| Crystal | Case | Functional | Remark | Activation barrier from the adsorbed state [eV] | Apparent barrier (transition state vs. separated reactants) [eV] | Reaction energy to the adsorbed products, relative to the separated reactants [eV] | Reaction energy to the fully separated products, referenced to the separated reactants [eV] | by-product desorption energy [eV] |
|---|---|---|---|---|---|---|---|---|
| OH-terminated amorphous SiO₂ (4.1 OH nm⁻²) | reaction C3H9Si* + NH3 → C3H11NSi + H* at a full inhibitor layer of (dimethylamino)trimethylsilane (bound by SiMe3(NMe2) + H* → SiC3H9* + C2H7N; 2.8 per nm²), 1.45 nm² cell | rev-vdW-DF2//r²SCAN+rVV10 | r2SCAN+rVV10 missed its lab check on layers' densities and losses; one patch of a glass that a learned potential made; the slab has a lower form | 1.17 | 0.88 | 0.21 | 1.04 | 0.83 |